Computed values

1. Fe₃Pt₅ (P2/m), point defect Ni_Fe (next to 2 Fe and 10 Pt), 1 in every 12 substituted: DFT-LDA density of states within about 0.4 eV of the Fermi level 0.972 states/eV per atom, spin polarisation near the Fermi level 2.19 %, net spin moment of the cell 2.454 μB, largest spin moment on one atom 3.088 μB
2. ordered AlP₀.₄As₀.₄Sb₀.₂ (R3m), (11-20)-oriented surface, thickness t = 6.0 Å: HSE12 ionization energy 5.7 eV